Calculated properties

crystal	space group	system	theory	result	experiment
HgNO2	P2_1/c, no. 14	-	r2SCAN+D3(BJ)	lowest optical phonon at the zone centre (negative if imaginary) 29.67 cm⁻¹	-
NbPt2Cu intermetallic	Pmmm, no. 47	-	PET-OMat-S (machine-learned potential)	lowest optical phonon at the zone centre (negative if imaginary) 93.50 cm⁻¹	-
rhombohedral perovskite KNbO3	-	sheared by +1.5% between the [11-20] and [1-100] axes	r2SCAN+D3(BJ)-ATM	lowest optical phonon at the zone centre (negative if imaginary) 182.1 cm⁻¹; mean electronic relative permittivity 4.935; long-wavelength refractive index (mean over directions) 2.221	unstrained KNbO3 (Amm2): electronic permittivity 4.5 (single crystal, at 1060 nm, square of refractive index at 1.06 um), refractive index 2.33 (at 633 nm)
calcite CaCO3	R-3c, no. 167	biaxial ε_∥ = +2.25%, (10-10) plane	PBEsol	lowest optical phonon at the zone centre (negative if imaginary) 101.5 cm⁻¹; mean lattice thermal conductivity at 300 K 3.072 W/(m K); lattice thermal conductivity across the c axis at 300 K 3.108 W/(m K); lattice thermal conductivity along the c axis at 300 K 3.002 W/(m K); mean lattice thermal conductivity at 300 K with a single isotope of each element 3.088 W/(m K)	unstrained CaCO3 (R-3c): thermal conductivity 0.055 W/(cm K), or 5.5 W/(m K) (single crystal, along c, at 273 or 293 K); unstrained CaCO3 (calcite, R-3c): thermal conductivity 3.59 W/(m K) (average over directions), thermal conductivity 4.5 W/(m K) (in the basal plane, 300 K)